Simulation summary

rearranged form of amorphous Si3N4 with NH2 and NH, recoil ejection of Si from the surface, kick along the outward normal to the Si atom, which has 4 Si-N bonds to the surface and lies 3.29 Å below the highest atom, 1.16 nm² cell at 0 K, one trajectory after a recoil of 19.35 eV
functional: r2SCAN molecular dynamics
remark: a learned potential made the glass
restoring force F acting on the recoiling Si atom at 4.81 fs: 11.35 eV/Å
restoring force F acting on the recoiling Si atom at 10.4 fs: 2.49 eV/Å
restoring force F acting on the recoiling Si atom at 16.51 fs: 3.13 eV/Å
restoring force F acting on the recoiling Si atom at 21.97 fs: 3.27 eV/Å
restoring force F acting on the recoiling Si atom at 29.17 fs: 4.26 eV/Å
restoring force F acting on the recoiling Si atom at 37.57 fs: 3.48 eV/Å

NHN* → N2* + H* on Cu(111)
functional: rev-vdW-DF2
remark: the saddle is mainly another motion than the bond's breaking
d(N–H) at the transition state for the bond being cleaved: 1.06 Å
transition-state imaginary-mode wavenumber with immobile slab atoms, sign dropped: 145 cm-1
q_Bader(ads) at the TS: -0.21 e
ΔE_ZPE‡ for the forward reaction: -0.06 eV

non-crystalline SiO2 with 4.1 surface OH groups per square nanometer, reaction O-[C4H12NSi]* + WF6 → O-WF5* + [C4H12NSi]F at a full inhibitor layer of bis(dimethylamino)dimethylsilane (bound by SiMe2(NMe2)2 + H* → SiC4H12N* + C2H7N; 2.1 per nm²), cell footprint 1.45 nm²
functional: rev-vdW-DF2//r2SCAN+rVV10
remark: not checked against measurements; one patch of a glass that a learned potential made; the slab has a lower form
TS energy relative to separated reactants: 1.30 eV
transition-state energy relative to the adsorbed state: 1.66 eV
reaction energy from the separated reactants to the adsorbed products: -0.05 eV
reaction energy from the separated reactants to the separated products: -0.32 eV

amorphous indium zinc oxide with an atomic In:Zn ratio of 1:1, O atom (bonded to 2 In and 1 Zn at 2.01 to 2.24 Å), sample 2, generated by quenching, no defect introduced
functional: r2SCAN with semicore states
remark: such values missed their lab check; a learned potential made the glass; the sign means little, as η is near 1
¹⁷O quadrupole coupling C_Q (eQV_zz/h): 3.31 MHz

gas-phase dissociative ionization e⁻ + SiCpH3 → SiCpH2⁺ + H + 2 e⁻
functional: r2SCAN-D4//ωB97X-D3(BJ)
remark: not checked against measurements
reaction threshold energy from thermochemistry at 0 K: 9.85 eV

the aqueous cleavage of the Ga-O bond of [Ga(OH)3-OSi(OH)3]⁻ (a cluster model of a silicate of Ga) by H3PO4, 3 further explicit waters, etchant at 1 mol/L, a path on which the metal first binds the new group
functional: PBE0-D3(BJ)/SMD//B3LYP-D4
remark: this method missed its lab check; includes the metal's uptake of water; the metal may hold too few waters; forms with a further bridge, which can be much lower, were left out
complexation free energy at 25 °C (reactant complex minus separated reactants): -30.8 kJ mol⁻¹
Gibbs free energy of the first transition state (Ga-O bond formation) relative to the separated reactants at 25 °C: -3.4 kJ mol⁻¹
ΔG of the first intermediate (bond unbroken, new non-aqua ligand on the metal) vs. separated reactants at 25 °C: -47.3 kJ mol⁻¹
relative free energy of the second transition structure (H transfer) at 25 °C, with the sum of the isolated reactants set to zero: -14.0 kJ mol⁻¹
Gibbs free energy of the second intermediate (bond intact, new non-water ligand on the metal) relative to the separated reactants at 25 °C: -16.2 kJ mol⁻¹
Gibbs free energy of the product complex relative to the separated reactants at 25 °C: -36.6 kJ mol⁻¹

amorphous mixed oxide of indium, gallium and zinc in the atomic proportions 2:1:3, O atom (bonded to 1 In, 1 Ga and 2 Zn at 1.86 to 2.24 Å), sample 2, generated by quenching, no defect introduced
functional: r2SCAN with semicore states
remark: such values missed their lab check; a learned potential made the glass
¹⁷O quadrupole coupling C_Q (eQV_zz/h): -2.44 MHz

gaseous Mo(CO)5(OH2), name: aquapentacarbonylmolybdenum
functional: ωB97M-V//ωB97X-D3(BJ)
C(2p) character of the attached electron's orbital after anion fragmentation: 42 %
O(2p) character of the attached electron's orbital after anion fragmentation: 20 %
Mo(4d) character of the attached electron's orbital after anion fragmentation: 20 %
excess-electron MO character beyond the occupied free-atom AO shells in the dissociated anion: 6 %
spatial extent (rms radius) of the excess-electron orbital in the fragmented anion: 2.2 Å

TS2 for Si–O bond cleavage in Si(OH)3-OSiH3 (SiO2 cluster model) by aqueous H2PO4⁻, 3 further explicit waters, etchant at 1 mol/L, associative path; at this point: H transfer
functional: B3LYP-D4/C-PCM
Si–O distance to the leaving group: 1.915 Å
imaginary frequency magnitude: 349 cm-1

the aqueous oxidation of the Si-Si bond of Si(OH)3-SiH3 (a cluster model of silicon) by ClO⁻, 3 further explicit waters, etchant at 1 mol/L, one-step oxidation
functional: DLPNO-CCSD(T)/CBS//B3LYP-D4 plus ωB97M-V/SMD solvation
remark: this method missed its lab check
Gibbs free energy barrier at 25 °C (largest rise from the reactants or any preceding minimum): 40.0 kJ mol⁻¹
log₁₀(k_TST/s⁻¹) per bond (25 °C, [etchant] = 1 M): 5.8

cubic In2O3, zinc substitutional on indium, substitutional on Wyckoff letter d (multiplicity 24), surrounded by 6 oxygen atoms averaging 2.19 Å away
functional: r2SCAN
shortest Zn–O bond length, q = +2: 1.99 Å
displacement of Zn from the lattice site in charge state +2: 0.31 Å
shortest Zn–O bond length, q = +1: 2.05 Å
displacement of Zn from the lattice site in charge state +1: 0.28 Å
shortest Zn–O bond length, q = 0: 2.02 Å
displacement of Zn from the lattice site in charge state 0: 0.03 Å

amorphous InGaZnO4 generated with a cooling rate of 270 K/ps, In atom (bonded to 6 O at 2.07 to 2.42 Å), sample 7, generated by quenching, no defect introduced
functional: HSE06 on r2SCAN geometries
remark: such values missed their lab check, which had only other elements; a learned potential made the glass
quadrupole coupling constant C_Q of ¹¹⁵In: -274 MHz

non-crystalline Al2O3 with 7.2 surface OH groups per square nanometer, full inhibitor layer of (diethylamino)trimethylsilane (bound by SiMe3(NEt2) + H* → SiC3H9* + C4H11N), 1.11 nm² supercell, coverage of 2.7 molecules/nm²
functional: ωB97M-V//r2SCAN+rVV10
remark: r2SCAN+rVV10 missed its lab check on layers' densities and losses; one patch of a glass that a learned potential made; the slab has a lower form; this layer may not form
average reaction energy per molecule: -1.15 eV
reaction energy of re-inserting the least stable molecule into the layer: -1.10 eV

an isolated pair of neutral Sn and Hg atoms, lowest electronic state found, head-on collision, by centre-of-mass energy
functional: scalar-relativistic r2SCAN
remark: not checked against measurements
distance of closest approach at 1 eV: 2.198 Å
distance of closest approach at 3 eV: 2.041 Å
distance of closest approach at 10 eV: 1.806 Å
distance of closest approach at 30 eV: 1.562 Å
distance of closest approach at 100 eV: 1.284 Å
distance of closest approach at 300 eV: 1.026 Å

reaction Al(Me-amd)(CH3)2* → Al(CH3)2* + Me-amd* on Al-terminated θ-CuAl2(001), Me-amd: N,N'-dimethylacetamidinate
functional: rev-vdW-DF2
d(Al–N) at the transition state for the bond being cleaved: 3.03 Å
transition-state imaginary-mode wavenumber with immobile slab atoms, sign dropped: 40 cm-1
ΔE_ZPE‡ for the forward reaction: 0.00 eV

gas-phase dissociative electron attachment e⁻ + Hf(OtBu)4 → Hf(OtBu)3⁻ + OtBu
functional: PBE0-D3(BJ)//ωB97X-D3(BJ)
remark: not checked against measurements
reaction threshold energy from thermochemistry at 0 K: 4.77 eV

He + Sc system (two neutral atoms in free space), lowest state found, V(r)/(Z_1Z_2e²/4πε_0r)
functional: scalar-relativistic r2SCAN
remark: not checked against measurements
screening function χ at an internuclear separation of 0.6 Å: 0.0782
screening function χ at an internuclear separation of 0.7 Å: 0.0591
screening function χ at an internuclear separation of 0.8 Å: 0.0455
screening function χ at an internuclear separation of 0.9 Å: 0.0348
screening function χ at an internuclear separation of 1 Å: 0.0262
screening function χ at an internuclear separation of 1.1 Å: 0.0193

amorphous mixed oxide of indium, gallium and zinc in the atomic proportions 4:1:1, O atom (neighbours In at 2.18 Å (which has 5 O), In at 2.21 Å (6 O), In at 2.23 Å (6 O), Zn at 2.30 Å (5 O); 4.8 Å from the defect) at an O vacancy holding one H (charge 0; as H on metal; the missing O was bonded to 3 In and 1 Zn; nearest metals Zn at 1.6 Å, In at 2.1 Å, In at 2.2 Å, In at 3.6 Å and In at 3.6 Å)
functional: LAK on r2SCAN geometries
remark: a learned potential made the glass; this form is never the stable one in HSE06
s-channel spin population in the atom's projector augmented-wave sphere: 0.007 electrons
p spin population ρ_p inside the atom's PAW sphere: 0.080 electrons

polar Pca2₁ phase of ZrO2 with 3.12 cat.% Gd and F on 1.56% of anion sites, no applied stress, one quasirandom Zr31GdO63F supercell, lowest-energy route found for polarity inversion of 32 f.u., path unconstrained
functional: HSE06 on r2SCAN+rVV10 geometries
remark: not checked against measurements; its saddle is one of uniform reversal
polarization reversal barrier: 38.3 meV per formula unit

an O vacancy near the interface of nitrided SiO2 on the polar faces of 4H-SiC, 2.3 Å into the amorphous SiO2 from interface 2, the C face, (000-1), of 4H-SiC against nitrided SiO2, at a site bonded to 2 Si
functional: HISS
remark: one site in one model; a metastable level in HSE06; the same calculation in HSE06 missed its lab check
thermodynamic transition level ε(+1/0) relative to the 4H-SiC valence band maximum: 1.10 eV

perovskite BaTiO3 with 1 Mg and 2 Ta both substituting for Ti per 8 formula units, T = 0 K, single domain, strain fixed at the zero-stress geometry, most favorable configuration found, SG Cm, pseudocubic a ≤ b ≤ c
functional: LDA
remark: the same calculation in r2SCAN+rVV10 missed its lab check; the cell is polar, so this may be a frozen ferroelectric's response
c-axis relative permittivity between −1 and +1 MV/cm: 59.8
P_ind (1 MV/cm, c axis, stiffer polarity): 4.91 μC cm⁻²
volumetric energy density stored at a c-axis bias of 1 MV/cm of the stiffer polarity: 2.38 J/cm³
dielectric polarization induced by a c-axis bias of 1 MV/cm of the softer polarity: 5.51 μC cm⁻²
dielectric energy storage density at 1 MV/cm along the more polarizable of the +c and −c directions: 2.76 J/cm³

gaseous Ir(Me-amd)(C2H4)⁺, doublet, cation of: (N,N'-dimethylacetamidinato)(ethylene)iridium
functional: ωB97X-D3(BJ)
zero point energy (ZPE): 5.088 eV

monoclinic (P21/c) ZrO2 with S on 6.25% of the anion sites, Zr32O60S4 supercell, cell shape and volume relaxed to zero stress
functional: r2SCAN+rVV10
remark: not checked against measurements
direction-averaged optical permittivity: 5.40

solid Y(C8H17N2)3 (C8H17N2 has SMILES CC[N-]C(C)=NC(C)(C)C), molecular crystal, sp. gr. P21/c, Z(primitive) = 4, assumed isotypic with the Gd analogue
functional: r2SCAN+rVV10//rev-vdW-DF2
remark: the same calculation in rev-vdW-DF2 missed its lab check on differences between like compounds
vibrationless sublimation energy Δ_subE at 0 K: 160.9 kJ mol⁻¹
molar enthalpy of sublimation at T = 298 K, taken as the electronic sublimation energy minus 2RT: 155.9 kJ mol⁻¹

amorphous gallium zinc oxide with an atomic Ga:Zn ratio of 5:1, Ga atom (bonded to 5 O; 2.79 Å from the defect) at interstitial H (charge +1; as a hydroxyl; nearest metals Ga at 2.4 Å, Ga at 2.6 Å, Ga at 2.6 Å, Ga at 2.8 Å and Ga at 3.4 Å)
functional: HSE06 on r2SCAN geometries
remark: such values missed their lab check; a learned potential made the glass; includes a lasting rearrangement of the glass
⁷¹Ga NMR quadrupolar coupling parameter C_Q: 18.0 MHz

pristine molybdenum (110) substrate, Ru atom (in C8H10O2Ru; bonded to 6 C, and to 3 Mo of the surface) of the adsorbed product of the step Ru(dmbd)(CO)3 → Ru(dmbd)(CO)2* + CO* (dmbd = 2,3-dimethylbutadiene), surface coverage 0.89 nm⁻²
functional: RPBE ΔSCF on r2SCAN+rVV10 geometries
remark: its lab check passed, but had no case like this; its calibration, in a metal, may not carry over; the product may have lower forms; less sure for a transition metal in a compound
Ru 3d5/2 binding energy (referenced to the Fermi level, calibrated to one measured line): 280.25 eV

Rh (space group Fm-3m, no. 225), step running along the [011] direction on the (100) facet, 7-fold coordinated Rh atom (neighbors within 3.20 Å) on the stepped (7 -1 1) surface with 9.3 Å wide terraces and unreconstructed single-layer steps
functional: PBEsol
outward relaxation perpendicular to the vicinal surface relative to the bulk-terminated position: -0.14 Å
mean bond strain with respect to the bulk crystal: -1.9 %
centre of gravity of the occupied d states referenced to the Fermi energy: -2.30 eV

the transition state in the aqueous cleavage of the Si-H bond of Si(SiH3)3-H (a cluster model of silicon) by HCl, 3 further explicit waters, etchant at 1 mol/L, its parts already together, direct path with no adduct; at this point: Si-Cl forms, Si-H breaks and H transfer
functional: ωB97M-V/SMD//B3LYP-D4
Wiberg bond index of the Si–H bond to the leaving group: 0.34
IAO-derived charge of the silicon center: 0.15 e
charge of the departing H atom in the intrinsic atomic orbital basis: -0.22 e
WBI(Si–Cl, forming): 0.44

reaction of SiH(SiH3)2-SiH3 (a silicon cluster model) with H3O⁺ in water that hydrolyzes the Si–Si bond, microsolvated by 3 additional H2O, c(etchant) = 1 mol/L, direct path without an adduct
functional: ωB97M-V/C-PCM//B3LYP-D4
remark: this method missed its lab check; probably too high, as the hydronium must stay beside the bond
Gibbs free energy barrier at 25 °C (largest rise from the reactants or any preceding minimum): 200.2 kJ mol⁻¹
log₁₀(k_TST/s⁻¹) per bond (25 °C, [etchant] = 1 M): -22.3

gaseous AsH2(NCO), name: (isocyanato)arsine
functional: ωB97M-V//ωB97X-D3(BJ)
remark: not checked against measurements
IP_vert: 10.04 eV
adiabatic ionization energy (AIE): 9.59 eV
adiabatic electron affinity (AEA): 0.69 eV
vertical detachment energy of the anion: 2.66 eV

electron-induced heterolytic cleavage of an isolated GeH2F molecule into F⁻ and the ion–neutral complex GeH2⁺
functional: ωB97M-V//ωB97X-D3(BJ)
remark: not checked against measurements
reaction threshold energy from thermochemistry at 0 K: 9.55 eV

shorted MIM capacitor with a wurtzite Al0.67Sc0.33N(0001) dielectric and Al(111) electrodes, 8 cation planes thick, ordered alloy with zigzag chains of the rarer cation, fcc Al strained to fit the film, abrupt single-domain model, with 1 N added for each outermost cation at its top interface, polarized away from the top interface, at the interface that the polarization points away from
functional: r2SCAN+rVV10
remark: not checked against measurements; an electrode reconstructed
interfacial separation (outermost film cations to first electrode plane): 2.98 Å
buckling Δz of the first electrode plane: 2.48 Å
net charge of the nearer electrode half by Bader partitioning, normalised to interface area: 30.78 e/nm²
⟨q_Bader⟩ of the film's outermost N atoms: -2.32 e
furthest extent of the film's nitrogen beyond its last cation layer towards the electrode: 2.97 Å